Simulation summary

| compound | space group | case | method | remark | result |
|---|---|---|---|---|---|
| (010) ordered LaP0.2As0.8 surface | No. 71 | 9.1 Å thick film | r²SCAN | - | average nearest-neighbor distance ⟨d_NN⟩ 3.028 Å; film thickness t from the outermost nuclear positions 6.148 Å; shortest nearest-neighbor distance 2.969 Å |
| Sc4GeAsTe2 | No. 10 | V_Ge⁰ center, pure-element reservoirs, 32-atom supercell | GGA-PBEsol | - | energy of formation 2.7 eV |
| (100) CaPdMnGe2 surface | No. 119 | 8.3 Å thick film | SevenNet-0 (machine-learned potential) | - | surface energy γ 0.8 J/m^2 |
| Y4Au4SiGe3 | Cm | - | PET-OMAD-S (machine-learned potential) | - | Voigt–Reuss–Hill shear modulus 47.91 GPa; modulus of elasticity (Hill average) 123.8 GPa; frequency of the highest optical mode at Γ in the computed cell 311.7 cm⁻¹; alloy formation enthalpy from the P63mc parent compounds YAuSi and YAuGe 1.391 meV atom⁻¹; ν_VRH 0.292; polycrystalline longitudinal sound velocity 4.133 km/s |
| (100) ordered In0.6Ga0.4As surface | No. 5 | 18.7 Å thick film | DFT-LDA | - | electron affinity χ 3.9 eV |
| MgSc5Ni4 | No. 123 | - | SG4 | - | calculated bandgap energy 0.0 eV |
| Mg8O2AsS5 | No. 8 | large pair separation | GGA-PBEsol | - | total spin magnetic moment of the cell 2 Bohr magnetons; maximum local spin moment 0.430 Bohr magnetons; pair binding energy (negative = bound) 0.057 eV |
| MgZnS2 | Pmc21 | (010) surface, 13.5 Å film | PBEsol+D3 | doubtful: it includes the strain energy of another functional's geometry | surface energy γ 0.8 J/m^2 |
| (110) CoCrO4 surface | No. 63 | 8.9 Å thick film | HSE12s | doubtful: this k-mesh is coarse for a metal | ionisation energy 6.8 eV |
| Y4InSe3 | No. 139 | H_i⁰ center, 32-site supercell | DFT-LDA | - | average DOS within approximately ±0.4 eV of the Fermi level 0.318 states/eV per atom |
| (100) HfTa2Ge2 surface | No. 127 | 6.9 Å thick film | HSE | - | average DOS within approximately ±0.2 eV of the Fermi level 0.601 states/eV per atom |
| (100) Ba3Pd2Ga2 surface | No. 71 | 8.7 Å thick film | r²SCAN | - | average nearest-neighbor distance ⟨d_NN⟩ 2.842 Å; film thickness t from the outermost nuclear positions 7.214 Å; shortest nearest-neighbor distance 2.452 Å |